Measurements on Y2GeO5 (phase not stated) find a density of 4.83 g/cm³. Within r2SCAN meta-GGA, Y2GeO5 [C2/c, #15] is found to have a density of 4.86 g/cc, a signed distance to the hull of all other phases (positive above) of -2 meV atom⁻¹ and a cohesive energy of 6.47 eV per atom.

Within r2SCAN meta-GGA, MgTi2O4 [R3m, #160] is found to have an E_form of -3.1 eV per atom.

Within HSE06 hybrid DFT, CsErO2 [P63/mmc, #194] (remark: 4f levels left out) is found to have a calculated band gap of 4.2 eV.

Within r2SCAN meta-GGA, ordered Mg0.5Cd0.5Se [I-42d, #122] is found to have a calculated band gap of 2.1 eV.

Within r2SCAN+rVV10, La2CdSi2 [P4/mbm, #127] is found to have a volume of 25 Å^3/atom.

B2 YIn was studied in r2SCAN meta-GGA, where its E_form equals -0.6 eV per atom.

Within r2SCAN meta-GGA, ScCrTeO6 [P321, #150] is found to have a modulus of rigidity (G) of 91 GPa and a Young modulus of 233 GPa.

Within r2SCAN meta-GGA, the (100) surface of Cu3Ru4O12 [Im-3, #204] is found to have a specific surface energy of 1.4 J/m2.